Computed values

crystal; space group; functional; result
Pt6Fe5Mn; Cmmm; DFT-r2SCAN; "electrons per atom (filled shells, Mn 3d) 5.5; band centre from the Fermi level (filled shells, Mn 3d) -3.19 eV; electrons per atom (filled shells, Fe 3d) 6.5; band centre from the Fermi level (filled shells, Fe 3d) -3.67 eV; electrons per atom (filled shells, Pt 5d) 9.0; band centre from the Fermi level (filled shells, Pt 5d) -4.02 eV"
Zr4PdGe; P4/mcc; DFT-r2SCAN; "electrons per atom (filled shells, Ge 4p) 3.0; band centre from the Fermi level (filled shells, Ge 4p) -3.02 eV"
Ga2Pd5Y; I4/mmm; DFT-r2SCAN; "electrons per atom (filled shells, Ga 4p) 2.2; band centre from the Fermi level (filled shells, Ga 4p) -4.21 eV"
Nb2Ti3Cr3O16; P1; r²SCAN+U; "electrons per atom (filled shells, Cr 3d) 4.0; band centre from the valence band top (filled shells, Cr 3d) -2.58 eV; electrons per atom (filled shells, Ti 3d) 1.9; band centre from the valence band top (filled shells, Ti 3d) -4.08 eV; electrons per atom (filled shells, Nb 4d) 2.5; band centre from the valence band top (filled shells, Nb 4d) -4.73 eV"
Zn6AgNiBa2; Fm-3m; DFT-r2SCAN; "electrons per atom (filled shells, Zn 3d) 10; band centre from the Fermi level (filled shells, Zn 3d) -7.46 eV"
FrPH2; Pmmn; r²SCAN+rVV10; "electrons per atom (filled shells, P 3p) 4.0; band centre from the valence band top (filled shells, P 3p) -2.24 eV; electrons per atom (filled shells, H 1s) 1.0; band centre from the valence band top (filled shells, H 1s) -6.81 eV"
RhTcNaP2; I-4m2; DFT-r2SCAN; "electrons per atom (filled shells, Tc 4d) 6.4; band centre from the Fermi level (filled shells, Tc 4d) -2.69 eV; electrons per atom (filled shells, Rh 4d) 8.3; band centre from the Fermi level (filled shells, Rh 4d) -3.46 eV; electrons per atom (filled shells, P 3p) 3.5; band centre from the Fermi level (filled shells, P 3p) -4.93 eV"
Li2ZnCl4; Fd-3m; DFT-r2SCAN; "electrons per atom (filled shells, Zn 3d) 10; band centre from the valence band top (filled shells, Zn 3d) -4.91 eV; electrons per atom (filled shells, Cl 3p) 5.7; band centre from the valence band top (filled shells, Cl 3p) -1.37 eV"
PdPrSb; P63/mmc; DFT-r2SCAN; "electrons per atom (filled shells, Sb 5p) 3.8; band centre from the Fermi level (filled shells, Sb 5p) -3.23 eV"
K6SbO5Br; F-43m; r²SCAN+rVV10; "electrons per atom (filled shells, O 2p) 5.2; band centre from the valence band top (filled shells, O 2p) -2.40 eV; electrons per atom (filled shells, Br 4p) 5.7; band centre from the valence band top (filled shells, Br 4p) -2.86 eV"
RuFeV4; P4/mmm; DFT-r2SCAN; "electrons per atom (filled shells, V 3d) 3.9; band centre from the Fermi level (filled shells, V 3d) -2.04 eV; electrons per atom (filled shells, Fe 3d) 6.7; band centre from the Fermi level (filled shells, Fe 3d) -2.87 eV; electrons per atom (filled shells, Ru 4d) 7.3; band centre from the Fermi level (filled shells, Ru 4d) -3.42 eV"
C14H6Br2O2; P-1; r²SCAN+rVV10; "electrons per atom (filled shells, Br 4p) 5.0; band centre from the valence band top (filled shells, Br 4p) -2.38 eV"
HfNb2Ga4; I4/mmm; DFT-r2SCAN; "electrons per atom (filled shells, Hf 5d) 3.0; band centre from the Fermi level (filled shells, Hf 5d) -2.14 eV; electrons per atom (filled shells, Nb 4d) 4.4; band centre from the Fermi level (filled shells, Nb 4d) -2.38 eV; electrons per atom (filled shells, Ga 4s) 1.0; band centre from the Fermi level (filled shells, Ga 4s) -7.30 eV"
PtRhBa2Ge; P4/nmm; DFT-r2SCAN; "electrons per atom (filled shells, Ge 4s) 1.6; band centre from the Fermi level (filled shells, Ge 4s) -8.91 eV; electrons per atom (filled shells, Ge 4p) 3.1; band centre from the Fermi level (filled shells, Ge 4p) -2.99 eV"
RuCoLa3; P21/m; DFT-r2SCAN; "electrons per atom (filled shells, La 5d) 2.3; band centre from the Fermi level (filled shells, La 5d) -1.84 eV; electrons per atom (filled shells, La 4f) 0.2; band centre from the Fermi level (filled shells, La 4f) -1.65 eV; electrons per atom (filled shells, Co 3d) 7.8; band centre from the Fermi level (filled shells, Co 3d) -2.00 eV"
GaPd2Mg2Sc; Pmc21; DFT-r2SCAN; "electrons per atom (filled shells, Sc 3d) 1.8; band centre from the Fermi level (filled shells, Sc 3d) -2.23 eV; electrons per atom (filled shells, Pd 4d) 9.4; band centre from the Fermi level (filled shells, Pd 4d) -3.66 eV; electrons per atom (filled shells, Ga 4s) 1.4; band centre from the Fermi level (filled shells, Ga 4s) -6.69 eV"